* MnCo$_{3}$ in I4/mmm: r2SCAN 11 component of the elastic stiffness tensor in Voigt notation 347 GPa, 12 component of the elastic stiffness tensor in Voigt notation 62.3 GPa, 13 component of the elastic stiffness tensor in Voigt notation 143 GPa, 33 component of the elastic stiffness tensor in Voigt notation 271 GPa, 44 component of the elastic stiffness tensor in Voigt notation 140 GPa, 66 component of the elastic stiffness tensor in Voigt notation 68.4 GPa
* NbVS$_{5}$ in P2$_{1}$/m: r2SCAN+rVV10 44 component of the elastic stiffness tensor in Voigt notation 32.3 GPa, 55 component of the elastic stiffness tensor in Voigt notation 21.0 GPa, 66 component of the elastic stiffness tensor in Voigt notation 28.2 GPa, 15 component of the elastic stiffness tensor in Voigt notation -11.3 GPa, 25 component of the elastic stiffness tensor in Voigt notation -2.2 GPa, 35 component of the elastic stiffness tensor in Voigt notation -11.3 GPa
* VRh$_{6}$Ga in P4/mmm: r2SCAN 11 component of the elastic stiffness tensor in Voigt notation 371 GPa, 12 component of the elastic stiffness tensor in Voigt notation 198 GPa, 13 component of the elastic stiffness tensor in Voigt notation 202 GPa, 33 component of the elastic stiffness tensor in Voigt notation 352 GPa, 44 component of the elastic stiffness tensor in Voigt notation 155 GPa, 66 component of the elastic stiffness tensor in Voigt notation 171 GPa
* Ca$_{2}$LaSbO$_{6}$ in P2$_{1}$/c: r2SCAN 44 component of the elastic stiffness tensor in Voigt notation 55.9 GPa, 55 component of the elastic stiffness tensor in Voigt notation 55.6 GPa, 66 component of the elastic stiffness tensor in Voigt notation 68.1 GPa, 15 component of the elastic stiffness tensor in Voigt notation 3.6 GPa, 25 component of the elastic stiffness tensor in Voigt notation 22.0 GPa, 35 component of the elastic stiffness tensor in Voigt notation -18.5 GPa
* GaIrS in Pmn2$_{1}$: r2SCAN 11 component of the elastic stiffness tensor in Voigt notation 252 GPa, 12 component of the elastic stiffness tensor in Voigt notation 91.7 GPa, 13 component of the elastic stiffness tensor in Voigt notation 45.3 GPa, 22 component of the elastic stiffness tensor in Voigt notation 272 GPa, 23 component of the elastic stiffness tensor in Voigt notation 104 GPa, 33 component of the elastic stiffness tensor in Voigt notation 285 GPa
* BiPdIn$_{2}$S$_{6}$ in P2$_{1}$/m: r2SCAN+rVV10 (remark: elastically unstable) 44 component of the elastic stiffness tensor in Voigt notation 22.1 GPa, 55 component of the elastic stiffness tensor in Voigt notation 12.0 GPa, 66 component of the elastic stiffness tensor in Voigt notation -3.7 GPa, 15 component of the elastic stiffness tensor in Voigt notation 6.9 GPa, 25 component of the elastic stiffness tensor in Voigt notation -5.0 GPa, 35 component of the elastic stiffness tensor in Voigt notation -4.8 GPa
* C$_{12}$H$_{20}$Cl$_{8}$N$_{2}$Ni$_{3}$O$_{2}$ in P$\bar{1}$: r2SCAN+rVV10 45 component of the elastic stiffness tensor in Voigt notation -0.2 GPa, 46 component of the elastic stiffness tensor in Voigt notation 0.1 GPa, 56 component of the elastic stiffness tensor in Voigt notation -1.4 GPa
* Hf$_{3}$RuAl$_{3}$Ge$_{2}$ in P$\bar{6}$2m: r2SCAN 11 component of the elastic stiffness tensor in Voigt notation 213 GPa, 12 component of the elastic stiffness tensor in Voigt notation 104 GPa, 13 component of the elastic stiffness tensor in Voigt notation 104 GPa, 33 component of the elastic stiffness tensor in Voigt notation 245 GPa, 44 component of the elastic stiffness tensor in Voigt notation 95.7 GPa